SrGaAlS₄ (P4/nbm, #125); GGA-PBEsol; elastic constant C13 18.36 GPa; elastic constant C33 115.9 GPa; elastic constant C44 21.48 GPa; Poisson's ratio (Hill average) 0.245; longitudinal speed of sound in a polycrystal 4.666 km/s; transverse speed of sound in a polycrystal 2.713 km/s
PdAuIn₂ (P4/mmm, #123); GGA-PBEsol; elastic constant C13 110.7 GPa; elastic constant C33 122.1 GPa; elastic constant C44 27.50 GPa; Poisson's ratio (Hill average) 0.434; longitudinal speed of sound in a polycrystal 3.355 km/s; transverse speed of sound in a polycrystal 1.147 km/s
LaNiCuGa (R3m, #160); GGA-PBEsol; elastic constant C13 56.79 GPa; elastic constant C33 114.3 GPa; elastic constant C44 24.15 GPa; Poisson's ratio (Hill average) 0.330; longitudinal speed of sound in a polycrystal 4.220 km/s; transverse speed of sound in a polycrystal 2.128 km/s
IrRhCoAl3 (P4mm); GGA-PBEsol; elastic constant C13 144.7 GPa; elastic constant C33 365.4 GPa; elastic constant C44 135.0 GPa; largest spin moment on one atom 0.303 μB; Poisson's ratio (Hill average) 0.262; longitudinal speed of sound in a polycrystal 6.305 km/s
Hf3Cu (P4/mmm); GGA-PBEsol; elastic constant C13 102.3 GPa; elastic constant C33 167.6 GPa; elastic constant C44 66.07 GPa; Poisson's ratio (Hill average) 0.310; longitudinal speed of sound in a polycrystal 3.855 km/s; transverse speed of sound in a polycrystal 2.021 km/s
B₄PAsSb₂ (R3m, #160); GGA-PBEsol; elastic constant C13 40.99 GPa; elastic constant C33 303.7 GPa; elastic constant C44 94.83 GPa; Poisson's ratio (Hill average) 0.169; Vickers hardness (empirical estimate) 15.84 GPa; longitudinal speed of sound in a polycrystal 6.997 km/s
MgFe₆Ge₄ (R3̄m, #166); GGA-PBEsol; elastic constant C13 78.62 GPa; elastic constant C33 259.3 GPa; elastic constant C44 41.37 GPa; largest spin moment on one atom 1.692 μB; Poisson's ratio (Hill average) 0.315; longitudinal speed of sound in a polycrystal 5.438 km/s
CaMnIrGe₂ (I4̄m2, #119); GGA-PBEsol; elastic constant C13 81.95 GPa; elastic constant C33 183.3 GPa; elastic constant C44 62.27 GPa; largest spin moment on one atom 2.644 μB; Poisson's ratio (Hill average) 0.279
Zr₂Pt₂GaBi (I4̄2d, #122); GGA-PBEsol; elastic constant C13 105.9 GPa; elastic constant C33 201.7 GPa; elastic constant C44 65.50 GPa; Poisson's ratio (Hill average) 0.317; longitudinal speed of sound in a polycrystal 4.372 km/s; transverse speed of sound in a polycrystal 2.264 km/s
Y₂Co₂In (P4/mbm, #127); GGA-PBEsol; elastic constant C13 74.41 GPa; elastic constant C33 117.3 GPa; elastic constant C44 55.91 GPa; Poisson's ratio (Hill average) 0.306; longitudinal speed of sound in a polycrystal 4.525 km/s; transverse speed of sound in a polycrystal 2.392 km/s
PdNi₆ (R3̄m, #166); r2SCAN meta-GGA; elastic constant C13 123.9 GPa; elastic constant C33 371.0 GPa; elastic constant C44 83.01 GPa; largest spin moment on one atom 0.849 μB; Poisson's ratio (Hill average) 0.303; longitudinal speed of sound in a polycrystal 5.902 km/s
IrPt₃Ni₃ (R3̄, #148); GGA-PBEsol; elastic constant C13 174.3 GPa; elastic constant C33 437.7 GPa; elastic constant C44 94.81 GPa; largest spin moment on one atom 0.405 μB; Poisson's ratio (Hill average) 0.329; longitudinal speed of sound in a polycrystal 4.821 km/s